Simulation summary

Na2NbNO6 (R32) by PBEsol → volume 14.5 Å3/atom
Cd2MgS3 (P3m1) by PBEsol (remark: without LO-TO splitting) → ω_max(Γ) 355 cm^-1